{"formula": "Cr3MnTl3Se8", "sg": "R-3m, #166", "xc": "DFT (r2SCAN)", "EFG tensor eigenvalue V_zz for Cr [×10²¹ V/m²]": 1.03, "Cr quadrupolar asymmetry parameter η_Q": 0.21, "magnitude of C_Q(Cr) [MHz]": 3.72, "highest Cr NQR frequency [MHz]": 1.87}